Ge2 Si1 (C2), (001) surface, 12.1 Å film, hydrogen-capped by DFT-PBEsol → surface energy referenced to the bulk and molecular H2 0.353 J/m²
Ge2 Sn1 (I-4m2), (100) surface, 4.2 Å film, hydrogen-capped by MACE-MPA-0 (machine-learned potential) → surface energy referenced to the bulk and molecular H2 0.321 J/m²
silicon-I, (311) surface, 16.4 Å film, hydrogen-capped by DFT-PBEsol → surface energy referenced to the bulk and molecular H2 0.396 J/m²
ordered Si0.5Sn0.5 (I2_13), (001) surface, 7.1 Å film, hydrogen-capped by DFT-r2SCAN → surface energy referenced to the bulk and molecular H2 -0.006 J/m²